Simulation summary

Formula, System, Functional, Remark, Distance from Bi to C (the 4 nearest C) [Å], Stretching force constant between Bi and C (the 4 nearest C) [eV/Å²]
cubic diamond (carbon), "Bi at a substitutional site, uncharged, spin magnetic moment 1 μ_B", DFT-PBEsol, "from a small supercell, whose images affect the defect strongly", 1.96, 30.4